Computed values

1. Co4Ni5Pt (space group Amm2, No. 38), +1.8% shear strain between [100] and [001]: r2SCAN meta-GGA density of states within about 0.2 eV of the Fermi energy 0.787 states/eV per atom, near-E_F spin polarization -63.54 %, largest single-site spin moment (m_max) 2.021 μ_B, elastic strain energy 1.533 meV atom⁻¹, shear stress 2.435 GPa
2. AuAg8 (space group I4/mmm, No. 139): DFT (PBEsol) heat of formation -0.02 eV/atom